DFT results

At the PBEsol on r2SCAN geometries level, substitutional tungsten on an nickel site in a-Ni50Ta50 (sample mean, one value per site) (remark: not checked against measurements; a learned potential made the glass; only 1 site gave a value; sites were chosen for an easy hop of the host's atom) shows a barrier to jump into a neighbouring Ni vacancy of 2.58 eV.